Simulation summary

amorphous SiO2 with 4.1 OH per nm², reaction O-H* + O-Sb(NMe2)2* → (O)2Sb(NMe2)* + HNMe2 (later ligand exchange; following O-H* + Sb(NMe2)3 → O-Sb(NMe2)2* + HNMe2; the grafted Sb is bonded to one O of the surface), 1.45 nm² cell by rev-vdW-DF2//r2SCAN+rVV10 (remark: r2SCAN+rVV10 missed its lab check on barriers; may be largely strain; one patch of a glass that a learned potential made) => activation barrier 0.18 eV, reverse barrier (from the adsorbed products) 0.21 eV, overall barrier (largest rise from any state to a later one, desorption included) 0.73 eV